First-principles data

BiGaO$_{3}$ (Pmc2$_{1}$, No. 26) was studied in DFT (r2SCAN) (remark: signs depend on the cell's orientation), where its piezo constant e15 equals 4.93 C/m2, its piezo constant e24 equals 1.28 C/m2, its piezo constant e31 equals 0.74 C/m2, its piezo constant e32 equals 0.99 C/m2 and its piezo constant e33 equals 2.37 C/m2.